Computed values

crystal, space group, functional, calculated density [g/cm^3], energy above the convex hull of competing phases [meV per atom]
O7 Sc2 V2, "C2/m, no. 12", r2SCAN+U, 3.60, 18